Within DFT (LDA), InN (+3% biaxial strain in the (0001) plane, other dimensions held) (remark: doubtful: it includes the strain energy of another functional's geometry) is found to have a strain energy of 34.03 meV/atom. Within PET-OMat-S (machine-learned potential), Ni7Al2Ga2 (space group P-6m2, no. 187) (-1% biaxial strain in the (0001) plane) is found to have a strain energy of 2.883 meV/atom and an average in-plane stress (σxx + σyy)/2 (tensile > 0) of -3.796 GPa. ordered Zr0.5Ti0.5Si2 (space group F222, no. 22) (+1% uniaxial strain along [001]) was studied in PET-MAD-S 1.6 (machine-learned potential), where its strain energy equals 1.198 meV/atom and its tension-positive uniaxial stress equals 2.525 GPa. β-P4S5 (+3.6% shear strain between [100] and [010]) was studied in r²SCAN+D3(BJ), where its strain energy equals 0.966 meV/atom and its shearing stress equals 0.374 GPa. Within GFN1-xTB (tight binding), CoNi3Si4 (space group Pm, no. 6) (+1.5% biaxial strain in the (010) plane) is found to have a strain energy of 2.162 meV/atom and an average in-plane stress (σxx + σyy)/2 (tensile > 0) of 1.707 GPa. kyanite (Al2SiO5) (space group P-1) (+2% uniaxial strain along [001]) was studied in rigid-ion Morse (force field), where its strain energy equals 2.948 meV/atom and its tension-positive uniaxial stress equals 5.076 GPa. Within DFT-PBE, KNaSbNbO6 (space group F-43m, no. 216) (+3% biaxial strain in the (110) plane, other dimensions held) is found to have a strain energy of 25.42 meV/atom and an average in-plane stress (σxx + σyy)/2 (tensile > 0) of 10.21 GPa. ordered Hf0.4Zr0.6O2 (space group I4/mmm, no. 139) (+2.25% biaxial strain in the (001) plane, other dimensions held) was studied in SevenNet-l3i5 (machine-learned potential), where its strain energy equals 21.43 meV/atom and its average in-plane stress (σxx + σyy)/2 (tensile > 0) equals 13.29 GPa.